First-principles data

Calculations on LiAg5Sb2O8 [P-4] with r2SCAN yield a bulk modulus of 69 GPa.

With PBEsol, we obtain for TaRu5 [Cmmm] a bulk modulus of 311 GPa.